[r2SCAN+rVV10] fluorinated hexagonal La2O3(0001), with 15.0 F per nm², band of the skeletal bend at La bonded to five F and three O (mixed with the antisymmetric La-F stretch of F bonded to three La; skeletal bend at La bonded to six F and two O; the lower in wavenumber of 2 such; one mode per cell), 1.2 nm² cell (remark: not checked against measurements; one of several forms of this termination): infrared intensity (per cell, field normal to the surface) = 4.7 km/mol
[r2SCAN+rVV10] H/Si(110) (H-capped everywhere but the reacting site), band of the bend of GeH bonded to Ge and two Si (2 modes per cell) at the reacting site before the step Cl* + H* → HCl(g) (at two bonded surface atoms (Ge-Cl and Ge-H)), in-plane cell area of 1.3 nm² (remark: not checked against measurements; this method's intensities are noisy on Si and Ge, and weak ones by twofold or more): infrared intensity (per cell, field normal to the surface) = 1.2 km/mol
[GGA-PBEsol] clean Si0.5Ge0.5(001)-2×1, band of the wag of AsH2 bonded to Si (one mode per cell) at the reacting site after the step AsH3(g) → AsH2* + H* (at the two atoms of one dimer (bare Si and bare Si)), in-plane cell area of 2.5 nm² (remark: not checked against measurements; the product may have lower forms; rough, from few k-points): infrared intensity (per cell, summed over both in-plane directions) = 44 km/mol
[r2SCAN+rVV10] α-cristobalite SiO2(101) with 4.9 single silanols per nm², band of the antisymmetric Hf-O stretch of OH bonded to Hf (one mode per cell) at the reacting site before the step Hf-O-H* + SiH3(NiPr2) → Hf-O-SiH3* + HNiPr2 (earlier: HfCl4 binds at O-H and loses Cl as HCl, then H2O replaces the grafted group's Cl with OH, releasing HCl (three times)), 1.6 nm² cell (remark: not checked against measurements; less sure, as it couples to atoms that were held): infrared intensity (per cell, field normal to the surface) = 0.8 km/mol
[r2SCAN+rVV10] hydroxylated monoclinic HfO2(-111), with 2.3 terminal OH and 2.3 bridging OH per nm², band of the skeletal bend at Hf bonded to seven O (mixed with the Hf-O stretch of O bonded to C and Hf; antisymmetric Hf-O stretch of O bonded to C and two Hf; one mode per cell) at the reacting site after the step O-H* + Hf(OMe)4 → O-Hf(OMe)3* + MeOH, 1.3 nm² cell (remark: not checked against measurements; the product may have lower forms; less sure, as it couples to atoms that were held): infrared intensity (per cell, field normal to the surface) = 18 km/mol
[rev-vdW-DF2] β-Si3N4(0001) with NH2 and NH coverages of 6.0 and 6.0 nm⁻², band of the scissor of NH2 bonded to Si (one mode per cell) at the reacting site after the step N-H* + SiH3(NiPr2) → N-SiH3* + HNiPr2, in-plane cell area of 1.5 nm² (remark: not checked against measurements; the product may have lower forms): infrared intensity (per cell, field normal to the surface) = 26 km/mol
[GGA-PBEsol] OH/H2O-terminated AlN(0001) (3:1 ratio, all surface Al atoms capped), band of the torsion of OH bonded to Al (mixed with the torsion of OH2 bonded to Al; one mode per cell), in-plane cell area of 1.0 nm² (remark: not checked against measurements; the slab has an unscreened polarization field): infrared intensity (per cell, field normal to the surface) = 0.1 km/mol
[r2SCAN+rVV10] bare Cu(111), band of the bend of CH bonded to two C (mixed with the skeletal bend at C bonded to two C and N; the 8th highest in wavenumber of 8 such; one mode per cell) at the reacting site after the step aniline → NHPh* + H* (aniline dissociates at a bond to H), 0.9 nm² cell (remark: not checked against measurements; the product may have lower forms): infrared intensity (per cell, field normal to the surface) = 11 km/mol